Q: What does PBE0-D3(BJ)/SMD//B3LYP-D4 with 12 explicit outer waters give for the conversion of [Ge(OH)4] to [Ge(C6H4NO2)(OH)3(H2O)] by uptake of one C6H5NO2 molecule in water (ligand, in any protonation state: picolinate) (remark: not checked against measurements, and ωB97M-V/SMD's mean absolute error on binding constants is 2.5 log units)?
A: The log K at 25 °C is 1.4.

Task: estimate the DFT-r2SCAN result for V_O–H complex near the a-HfO2/a-SiO2 interface (0.8 Å into the amorphous SiO2 from interface 1) (remark: one site in one model; includes a wider rearrangement of the stack; not checked against measurements).
Answer: Eb(H) referenced to H interstitial 4.0 Å inside a-SiO2, bound > 0, EF = EC of a-HfO2 0.48 eV

Q: What does ωB97M-V/SMD//B3LYP-D4 give for TS2 for the aqueous acid hydrolysis of the Si-N bond in the Si(OH)3-NHSi(NH2)3 silicon nitride cluster by H3O⁺ (3 further explicit waters, etchant at 1 mol/L, associative path; at this point: H transfer)?
A: The WBI(Si–N_leaving) is 0.41, the charge of the central Si in Knizia's intrinsic atomic orbital scheme is 1.86 e and the intrinsic atomic orbital (IAO) charge of the departing nitrogen is -0.95 e.

Q: What does rev-vdW-DF2 give for the band of the C-C stretch of CH bonded to two C and Ru (mixed with the bend of CH bonded to two C and Ru; the higher in wavenumber of 2 such; 2 modes per cell) at the reacting site after the step Si-H* + RuCp2 → Si-Ru(C5H5)* + CpH on dimerized Si(100) slab (2×1 reconstruction, one terminal H per dimer atom) (1.2 nm² cell) (remark: the product may have lower forms)?
A: The average interatomic distance in the bonds that stretch is 1.437 Å.

Task: estimate the DFT-r2SCAN result for a Ga atom (bonded to 5 O at 1.88 to 2.14 Å) in amorphous indium gallium oxide with an atomic In:Ga ratio of 1:5 (defect-free, quenched sample 8) (remark: such values missed their lab check; a learned potential made the glass).
Answer: ⁷¹Ga QCC (C_Q) -15.3 MHz and asymmetry parameter η of the electric field gradient tensor 0.45

Task: estimate the r2SCAN on HSE06 geometries result for B on Si's site next to Ti on Si's site in β-Si3N4 in P63/m (charge 0, spin 1/2, about Cs symmetry, nucleus: Si with 4 N at 1.73 to 1.76 Å, 3.21 Å from the atom with the most spin, mean of 2 alike).
Answer: net unpaired spin inside the atomic Voronoi polyhedron 0.000 electrons

Q: What does DFT-r2SCAN give for an O atom (bonded to 1 In, 1 Ga and 2 Zn; 3.17 Å from the defect) at interstitial H (charge -1; as H on metal; nearest metals In at 1.9 Å, In at 2.0 Å, Zn at 2.3 Å, Zn at 2.8 Å and In at 3.2 Å) in amorphous 3:1:2 indium-gallium-zinc oxide (remark: such values missed their lab check; a learned potential made the glass; usually not the lowest form at this charge; the sign means little, as η is near 1)?
A: The ¹⁷O quadrupole coupling C_Q (eQV_zz/h) is -2.17 MHz and the asymmetry parameter η of the electric field gradient tensor is 0.97.

Q: What does DFT-r2SCAN give for Sb_i in amorphous Ta4N (relaxed from the largest voids, mean over sites) (remark: this method missed its lab check; a learned potential made the glass; the glass settled further at some sites; other atoms move most in some hops; single hops understate the barrier to diffusion)?
A: The lowest barrier for a single hop is 2.31 eV and the saddle-point energy of the lowest-barrier hop relative to bulk Sb is 2.16 eV.